Simulation summary

the gas-phase reaction SeH(tBu) → SeH2 + Me2C=CH2 was studied in transition-state theory on r2SCAN-D4//PBE0-D3(BJ) (remark: not checked against measurements; the program warned about an electronic state), where its log10 of the high-pressure-limit rate constant in s⁻¹ at 200 °C equals -6.7, its log10 of the high-pressure-limit rate constant in s⁻¹ at 300 °C equals -3.1 and its log10 of the high-pressure-limit rate constant in s⁻¹ at 400 °C equals -0.5.
Within transition-state theory on r2SCAN-D4//PBE0-D3(BJ), the gas-phase reaction AlMe2(NHiPr) → AlHMe2 + HN=CMe2 (remark: not checked against measurements; the saddle lies below the separated products) is found to have a log10 of the high-pressure-limit rate constant in s⁻¹ at 200 °C of -0.5, a log10 of the high-pressure-limit rate constant in s⁻¹ at 300 °C of 1.9 and a log10 of the high-pressure-limit rate constant in s⁻¹ at 400 °C of 3.6.
Within transition-state theory on r2SCAN-D4//PBE0-D3(BJ), the gas-phase reaction ZnH(iBu) → ZnH2 + Me2C=CH2 (remark: not checked against measurements) is found to have a log10 of the high-pressure-limit rate constant in s⁻¹ at 200 °C of -3.8, a log10 of the high-pressure-limit rate constant in s⁻¹ at 300 °C of -0.8 and a log10 of the high-pressure-limit rate constant in s⁻¹ at 400 °C of 1.3.
the gas-phase reaction GaH2(SiMe3) → GaH + SiHMe3 was studied in transition-state theory on r2SCAN-D4//PBE0-D3(BJ) (remark: not checked against measurements), where its log10 of the high-pressure-limit rate constant in s⁻¹ at 200 °C equals -1.9, its log10 of the high-pressure-limit rate constant in s⁻¹ at 300 °C equals 0.6 and its log10 of the high-pressure-limit rate constant in s⁻¹ at 400 °C equals 2.3.
Within transition-state theory on PBE0-D3(BJ), the gas-phase reaction AlH2Cl → AlH + HCl (remark: not checked against measurements) is found to have a log10 of the high-pressure-limit rate constant in s⁻¹ at 200 °C of -17.4, a log10 of the high-pressure-limit rate constant in s⁻¹ at 300 °C of -11.9 and a log10 of the high-pressure-limit rate constant in s⁻¹ at 400 °C of -8.0.
Within transition-state theory on PBE0-D3(BJ), the gas-phase reaction W(OEt)5 → WH(OEt)4 + MeCHO (remark: not checked against measurements; the saddle lies below the separated products) is found to have a log10 of the high-pressure-limit rate constant in s⁻¹ at 200 °C of -5.7, a log10 of the high-pressure-limit rate constant in s⁻¹ at 300 °C of -2.4 and a log10 of the high-pressure-limit rate constant in s⁻¹ at 400 °C of -0.1.
Within transition-state theory on CCSD(T)//PBE0-D3(BJ), the gas-phase reaction InH2(nPr) → InH + C3H8 (remark: not checked against measurements) is found to have a log10 of the high-pressure-limit rate constant in s⁻¹ at 200 °C of -9.6, a log10 of the high-pressure-limit rate constant in s⁻¹ at 300 °C of -5.6 and a log10 of the high-pressure-limit rate constant in s⁻¹ at 400 °C of -2.9.
Within transition-state theory on ωB97M(2)//PBE0-D3(BJ), the gas-phase reaction BMe2(OiPr) → BHMe2 + Me2CO (remark: not checked against measurements) is found to have a log10 of the high-pressure-limit rate constant in s⁻¹ at 200 °C of -10.0, a log10 of the high-pressure-limit rate constant in s⁻¹ at 300 °C of -5.9 and a log10 of the high-pressure-limit rate constant in s⁻¹ at 400 °C of -3.0.
Within transition-state theory on ωB97M-V//PBE0-D3(BJ), the gas-phase reaction TaF4(NEtMe) → TaF4(NHMe) + C2H4 (remark: not checked against measurements) is found to have a log10 of the high-pressure-limit rate constant in s⁻¹ at 200 °C of -19.0, a log10 of the high-pressure-limit rate constant in s⁻¹ at 300 °C of -13.3 and a log10 of the high-pressure-limit rate constant in s⁻¹ at 400 °C of -9.2.
the gas-phase reaction AlMe2(OiPr) → AlMe2(OH) + propene was studied in transition-state theory on ωB97M-V//PBE0-D3(BJ) (remark: not checked against measurements), where its log10 of the high-pressure-limit rate constant in s⁻¹ at 200 °C equals -15.7, its log10 of the high-pressure-limit rate constant in s⁻¹ at 300 °C equals -10.6 and its log10 of the high-pressure-limit rate constant in s⁻¹ at 400 °C equals -6.9.
Within transition-state theory on r2SCAN-D4//PBE0-D3(BJ), the gas-phase reaction BCl2(NHEt) → BHCl2 + HN=CHMe (remark: not checked against measurements) is found to have a log10 of the high-pressure-limit rate constant in s⁻¹ at 200 °C of -12.8, a log10 of the high-pressure-limit rate constant in s⁻¹ at 300 °C of -8.3 and a log10 of the high-pressure-limit rate constant in s⁻¹ at 400 °C of -5.1.
the gas-phase reaction Ti(NMe2)(OMe)3 → TiH(OMe)3 + MeN=CH2 was studied in transition-state theory on PBE0-D3(BJ) (remark: not checked against measurements; the saddle lies below the separated products), where its log10 of the high-pressure-limit rate constant in s⁻¹ at 200 °C equals -9.3, its log10 of the high-pressure-limit rate constant in s⁻¹ at 300 °C equals -5.4 and its log10 of the high-pressure-limit rate constant in s⁻¹ at 400 °C equals -2.6.
the gas-phase reaction BiH2(SMe) → BiH + MeSH was studied in transition-state theory on PBE0-D3(BJ) (remark: not checked against measurements; the products need a change of spin), where its log10 of the high-pressure-limit rate constant in s⁻¹ at 200 °C equals 1.0, its log10 of the high-pressure-limit rate constant in s⁻¹ at 300 °C equals 3.2 and its log10 of the high-pressure-limit rate constant in s⁻¹ at 400 °C equals 4.7.
Within transition-state theory on ωB97M-V//PBE0-D3(BJ), the gas-phase reaction TaCl4(OMe) → TaHCl4 + HCHO (remark: not checked against measurements; the saddle lies below the separated products) is found to have a log10 of the high-pressure-limit rate constant in s⁻¹ at 200 °C of -10.7, a log10 of the high-pressure-limit rate constant in s⁻¹ at 300 °C of -6.4 and a log10 of the high-pressure-limit rate constant in s⁻¹ at 400 °C of -3.4.
Within transition-state theory on ωB97M-V//PBE0-D3(BJ), the gas-phase reaction TiCl3(NHiPr) → TiCl3(NH2) + propene (remark: not checked against measurements) is found to have a log10 of the high-pressure-limit rate constant in s⁻¹ at 200 °C of -15.8, a log10 of the high-pressure-limit rate constant in s⁻¹ at 300 °C of -10.5 and a log10 of the high-pressure-limit rate constant in s⁻¹ at 400 °C of -6.7.
Within transition-state theory on PBE0-D3(BJ), the gas-phase reaction Pb(NEtMe)2 → PbH(NEtMe) + MeN=CHMe (remark: not checked against measurements) is found to have a log10 of the high-pressure-limit rate constant in s⁻¹ at 200 °C of 1.0, a log10 of the high-pressure-limit rate constant in s⁻¹ at 300 °C of 3.2 and a log10 of the high-pressure-limit rate constant in s⁻¹ at 400 °C of 4.8.
the gas-phase reaction BH2(iPr) → BH3 + propene was studied in transition-state theory on CCSD(T)//PBE0-D3(BJ) (remark: not checked against measurements; the saddle lies below the separated products), where its log10 of the high-pressure-limit rate constant in s⁻¹ at 200 °C equals 3.8, its log10 of the high-pressure-limit rate constant in s⁻¹ at 300 °C equals 5.4 and its log10 of the high-pressure-limit rate constant in s⁻¹ at 400 °C equals 6.5.
Within transition-state theory on PBE0-D3(BJ), the gas-phase reaction SiEtF3 → SiHF3 + C2H4 (remark: not checked against measurements) is found to have a log10 of the high-pressure-limit rate constant in s⁻¹ at 200 °C of -26.2, a log10 of the high-pressure-limit rate constant in s⁻¹ at 300 °C of -19.4 and a log10 of the high-pressure-limit rate constant in s⁻¹ at 400 °C of -14.6.
Within transition-state theory on PBE0-D3(BJ), the gas-phase reaction AsH2(NEtMe) → AsH + HNEtMe (remark: not checked against measurements; the products need a change of spin) is found to have a log10 of the high-pressure-limit rate constant in s⁻¹ at 200 °C of -5.4, a log10 of the high-pressure-limit rate constant in s⁻¹ at 300 °C of -2.1 and a log10 of the high-pressure-limit rate constant in s⁻¹ at 400 °C of 0.2.
the gas-phase reaction Pb(NEt2)2 → PbH(NEt2) + EtN=CHMe was studied in transition-state theory on PBE0-D3(BJ) (remark: not checked against measurements), where its log10 of the high-pressure-limit rate constant in s⁻¹ at 200 °C equals 0.9, its log10 of the high-pressure-limit rate constant in s⁻¹ at 300 °C equals 3.1 and its log10 of the high-pressure-limit rate constant in s⁻¹ at 400 °C equals 4.7.
the gas-phase reaction AlH2(OEt) → AlH2(OH) + C2H4 was studied in transition-state theory on PBE0-D3(BJ) (remark: not checked against measurements), where its log10 of the high-pressure-limit rate constant in s⁻¹ at 200 °C equals -16.1, its log10 of the high-pressure-limit rate constant in s⁻¹ at 300 °C equals -10.9 and its log10 of the high-pressure-limit rate constant in s⁻¹ at 400 °C equals -7.2.
Within transition-state theory on ωB97M(2)//PBE0-D3(BJ), the gas-phase reaction Ga(NEt2) → Ga(NHEt) + C2H4 (remark: not checked against measurements; a lower saddle may have been missed) is found to have a log10 of the high-pressure-limit rate constant in s⁻¹ at 200 °C of -17.5, a log10 of the high-pressure-limit rate constant in s⁻¹ at 300 °C of -12.1 and a log10 of the high-pressure-limit rate constant in s⁻¹ at 400 °C of -8.2.
the gas-phase reaction SeH(NCO) → Se + HNCO was studied in transition-state theory on CCSD(T)//PBE0-D3(BJ) (remark: not checked against measurements; the products need a change of spin), where its log10 of the high-pressure-limit rate constant in s⁻¹ at 200 °C equals -6.4, its log10 of the high-pressure-limit rate constant in s⁻¹ at 300 °C equals -3.0 and its log10 of the high-pressure-limit rate constant in s⁻¹ at 400 °C equals -0.5.
Within transition-state theory on r2SCAN-D4//PBE0-D3(BJ), the gas-phase reaction Zr(OEt)4 → Zr(OH)(OEt)3 + C2H4 (remark: not checked against measurements) is found to have a log10 of the high-pressure-limit rate constant in s⁻¹ at 200 °C of -14.3, a log10 of the high-pressure-limit rate constant in s⁻¹ at 300 °C of -9.3 and a log10 of the high-pressure-limit rate constant in s⁻¹ at 400 °C of -5.7.